Calculations on NbIr₃ (P6₃/mmc, #194) with rev-vdW-DF2 yield a computed band gap of 0.00 eV.

Calculations on a (110)-oriented ZrTiNbN₃ surface (I4mm, #107) (8.8 Å film) with DFT-r2SCAN yield a computed band gap of 0.00 eV.

With DFT-PBEsol, we obtain for a (112̄0)-oriented AuIn₂Sn₂Sb surface (R3̄m, #166) (10.7 Å film) a computed band gap of 0.00 eV.

Calculations on a (112̄0)-oriented Ni₃Cu surface (R3̄m, #166) (7.4 Å film) with DFT-HSE06 yield a computed band gap of 0.00 eV.

Calculations on Sc3Ru2Ni (P4/mmm) with DFT-HSE06 yield a computed band gap of 0.00 eV.

With optPBE-vdW, we obtain for the (100) surface of Cd4ZnSeTe4 (I-4m2) (6.7 Å film) a computed band gap of 1.20 eV.

Calculations on a (100)-oriented SrMgAg surface (P4/nmm, #129) (9.1 Å film) with r2SCAN+SOC yield a computed band gap of 0.00 eV.

With r2SCAN+SOC, we obtain for a (112̄0)-oriented YScPd₄Sn₂ surface (R3̄m, #166) (11.6 Å film) a computed band gap of 0.00 eV.

Calculations on AuCuNi₃Sn₂ (Cm, #8) with DFT-PBEsol yield a computed band gap of 0.00 eV.

Calculations on a (112̄0)-oriented CoPtNiAl surface (R3m, #160) (4.0 Å film) with PBEsol+DMFT yield a computed band gap of 0.00 eV.

Calculations on Ca₃MgIn₄ (P4/mmm, #123) with DFT-HSE06 yield a computed band gap of 0.00 eV.

With r2SCAN+D3(BJ), we obtain for ordered In₀.₈Al₀.₂P₀.₄Sb₀.₆ (Imm2, #44) a computed band gap of 0.35 eV.

With DFT-HSE06, we obtain for ordered CdSn₀.₅Ge₀.₅As₂ (I4̄, #82) a computed band gap of 0.35 eV.

With DFT-HSE06, we obtain for a (001)-oriented Sc₂InN₃ surface (Cmcm, #63) (4.5 Å film) a computed band gap of 2.48 eV.

Calculations on the (10-10) surface of YRhIn (P-62m) (19.2 Å film) with vdW-DF3-opt1 yield a computed band gap of 0.00 eV.

Calculations on a (110)-oriented Hf₃Fe₂Cu surface (P4/mmm, #123) (8.7 Å film) with DFT-HSE06 yield a computed band gap of 0.00 eV.